Compound, Symmetry, Theory, Volume per atom [Å³ per atom]
calcium indium chromium fluoride (CaInCrF6), P312, SevenNet-l3i5 (machine-learned potential), 18.2